Calculated properties

Formula  Space group  System  Functional  Result  expt.
GdAu$_{3}$O$_{6}$  P6$_{3}$mc, #186  -  r2SCAN meta-GGA  mass density 9.73 g/cm³; formation energy ΔE$_{cp}$ relative to the most competing phases -25 meV/atom; cohesive energy 4.25 eV atom⁻¹  -
orthorhombic lead magnesium tungstate  -  -  r2SCAN meta-GGA  bulk modulus 99 GPa  -
Nb3Ag  P4/mmm  -  r2SCAN+rVV10  bulk modulus 164 GPa  -
CaIn$_{2}$SbAs  P-3m1, #164  -  HSE06+D3  total magnetic moment per atom 0.00 μ_B/atom  -
AcVO$_{4}$  P2$_{1}$/c, #14  -  r2SCAN meta-GGA  mass density 6.43 g/cm³; formation energy ΔE$_{cp}$ relative to the most competing phases 29 meV/atom; cohesive energy 6.53 eV atom⁻¹  -
MgPdO$_{3}$  C2/m, #12  -  HSE06 hybrid DFT  theoretical band gap 2.96 eV  -
CuCoO$_{2}$ delafossite  -  element: Co  PBEsol+U+V (U and V by linear response)  fundamental gap from Hubbard-corrected PBEsol (PBEsol+U+V) 1.53 eV  -
GeSi4C5  Imm2  -  r2SCAN meta-GGA  formation energy per atom -0.16 eV atom⁻¹  -
calcium metavanadate  C2/m, #12  -  r2SCAN+U  static dielectric constant 11.1  static permittivity 10.2 (ceramic, microwave frequency)
rucklidgeite (PbBi2Te4)  R-3m  temperature: 300  r2SCAN+rVV10  phonon thermal conductivity along the c axis at 300 K from r2SCAN Boltzmann transport calculations 0.73 W/m-K  -
CaMg$_{2}$Sn$_{2}$  P-3m1, #164  -  r2SCAN+rVV10  mass density 3.88 g/cm³; formation energy ΔE$_{cp}$ relative to the most competing phases 166 meV/atom; cohesive energy 2.87 eV atom⁻¹; total density of states (TDOS) at E$_{F}$ 0.46 per eV per atom  -
vanadium dioxide  Pbca, #61  -  r2SCAN+U  maximum on-site magnetic moment 0.81 Bohr magnetons; magnetisation μ$_{0M}$ 0.38 T; energy change from FM to the most stable non-FM ordering 15.6 meV per magnetic atom  -